First-principles data

Task: estimate the DD-RSH-CAM result for an interstitial cobalt atom (Co<sub>i</sub>) in rhombohedral Bi<sub>2</sub>Se<sub>3</sub> (space group R-3m, #166) (remark: this charge state isn't settled).
Answer: nearest-neighbour distance d<sub>NN</sub> of Co (neighbour: Se), charge +2 2.40 Å